Calculated properties

Sn on W's site in free-standing monolayer 2H-WS2
functional: HSE06
remark: such sites, shapes and spins missed their lab check
Sn–S bond length to the nearest neighbor (q = +1): 2.52 Å
Sn Bader charge, charge state +1: 1.64 e
Sn–S bond length to the nearest neighbor (q = 0): 2.50 Å
Sn Bader charge, charge state 0: 1.66 e
total magnetic moment (spin only) in charge state -1: 1 μB
Sn–S bond length to the nearest neighbor (q = -1): 2.47 Å